Computed values

AsO6SrTa (P312, #149) / r2SCAN / no: 1.988 / n (E ∥ c): 1.714
CaClHO (P6_3mc, #186) / r2SCAN / no: 1.669 / n (E ∥ c): 1.651
Ga3Ge2NbO14Sr3 (P321, #150) / r2SCAN / no: 1.830 / n (E ∥ c): 1.910
Ga2S2Te2Zn (P1, #1) / r2SCAN / index of refraction (polarization at polar angle 84° from z, azimuth −178° from x): 2.633 / index of refraction (polarization at polar angle 56° from z, azimuth 87° from x): 2.704 / index of refraction (polarization at polar angle 35° from z, azimuth −80° from x): 2.824
YAlSe3 (Ama2) / r2SCAN and r2SCAN+rVV10 / refractive index na (E ∥ a): 2.378 / refractive index nb (E ∥ b): 2.094 / n (E ∥ c): 2.378
Ca2Ga2GeO7 (P2_1, #4) / r2SCAN / index of refraction (polarization at polar angle 83° from z, azimuth 180° from x): 1.768 / refractive index nb (E ∥ b): 1.778 / index of refraction (polarization at polar angle 7° from z, azimuth 0° from x): 1.779
CaP4Sr2 (Fdd2, #43) / r2SCAN / refractive index na (E ∥ a): 3.082 / refractive index nb (E ∥ b): 2.879 / n (E ∥ c): 2.797
hexagonal Al2CaO4 / r2SCAN / no: 1.671 / n (E ∥ c): 1.656 [lab value: Al2CaO4 (P21/c): refractive index 1.643 (at 589 nm, single value), refractive index 1.643 (at 589 nm)]